- tetragonal LuLi5F8 (space group No. 119): HSE06 (remark: doubtful: two programs disagree under PBEsol) calculated energy gap 9.99 eV
- Co2ZnGe2 (space group P-3m1): vdW-DF-cx mean atomic volume 13.2 Å^3/atom
- tetragonal MgZnSi2As4 (space group No. 82): HSE06 calculated energy gap 1.81 eV
- 1T-TaSe2 (space group P-3m1), +1.6% uniaxial strain along [11-20]: HSE06+D3(BJ) min. optical phonon freq. at Γ (imag. as negative) 160.2 1/cm
- orthorhombic Al2Te5 (space group No. 36), +2% (001) biaxial strain, out-of-plane dimension fixed: r²SCANh+SOC calculated minimum direct band gap 1.716 eV
- hexagonal TiTaAlN (space group No. 187): r²SCAN phonon-limited basal-plane resistivity at room temperature 20.11 uOhm cm, phonon-limited resistivity along the c axis at room temperature 72.49 uOhm cm, EPC constant λ 0.382, conduction-electron mean free path at room temperature 5.921 nm
- hexagonal manganese disilicide (space group No. 181): HISS calculated energy gap 0.00 eV
- hexagonal AlScGa (space group No. 194): N12 formation energy from the elements -0.41 eV per atom
- cubic TaNb3Co4Ge4 (space group No. 215): OFR2 mean atomic volume 15.0 Å^3/atom
- Mg2STe (space group R3m): PBEsol mean atomic volume 27.5 Å^3/atom
- orthorhombic LiNaNb2Se6 (space group No. 25): HSE06 calculated energy gap 0.00 eV
- hexagonal MgGa2 (space group No. 191): r²SCAN-L (remark: doubtful) mean Fermi velocity ⟨v_F⟩ 11.94 10⁵ m/s
- tetragonal Mg3Ca (space group No. 139): r²SCAN mean atomic volume 26.9 Å^3/atom
- tetragonal TiPtNiZn (space group No. 119): SevenNet-0 (machine-learned potential) (remark: doubtful: it relaxed to a cell whose proportions differ from the given one's by over 8%) formation energy from the elements -0.64 eV per atom
- RhPtAl2 (space group Pmmm): mBEEF formation energy from the elements -1.22 eV per atom
- tetragonal LuGa2Ge2 (space group No. 139): PET-OMAD-S (machine-learned potential) mean atomic volume 19.8 Å^3/atom